[r2SCAN meta-GGA] Nd2BiO2 (space group I4/mmm, #139): orbital-resolved DOS at EF for Nd 5d (eV⁻¹ per Nd atom) = 0.060, orbital-resolved DOS at EF for Bi 6s (eV⁻¹ per Bi atom) = 0.013, orbital-resolved DOS at EF for Bi 6p (eV⁻¹ per Bi atom) = 0.50, orbital-resolved DOS at EF for O 2p (eV⁻¹ per O atom) = 0.014
[r2SCAN meta-GGA] Hf2FePtBi2 (space group I-42d, #122): mean net atomic charge of Hf from Bader analysis = 1.57 e, mean net atomic charge of Fe from Bader analysis = -0.87 e, mean net atomic charge of Pt from Bader analysis = -1.68 e, mean net atomic charge of Bi from Bader analysis = -0.29 e
[r2SCAN meta-GGA] V2Ru2Ge (space group R-3m, #166): real relative permittivity (n² − k²) at 633 nm = 18, imaginary part of the dielectric function at 633 nm = 32
[r2SCAN meta-GGA] Mg5Pt4Ge (space group P4/mmm, #123): colour parameter L* = 90, colour parameter a* = -1, CIELAB b* = 5, CIE 1976 a,b chroma = 5
[r2SCAN meta-GGA] CoPt3Sb8 (space group R-3, #148): mean net atomic charge of Co from Bader analysis = -0.20 e, mean net atomic charge of Pt from Bader analysis = -0.89 e, mean net atomic charge of Sb from Bader analysis = 0.36 e
[r2SCAN meta-GGA] Li4GeIrO6 (space group C2, #5): electron effective mass mn* (density of states) = 19 m0, electron effective density of states (Nc) at room temperature = 2.1e+21 per cm³, energy difference from the first conduction band to the next with the same spin = 2.83 eV, mh* = 3.5 m0, hole density-of-states effective mass = 3.4 m0, effective density of states for holes at room temperature = 1.6e+20 per cm³
[r2SCAN meta-GGA] Li2ScIO6 (space group R3, #146): nearest-neighbour I–O distance = 1.87 angstrom, nearest-neighbour Li–O distance = 1.98 angstrom, nearest-neighbour Sc–O distance = 2.06 angstrom
[r2SCAN+rVV10] Mn2RhTe6 (space group P-31m, #162): magnitude of the Mn spin magnetic moment with spin-orbit coupling = 3.61 μB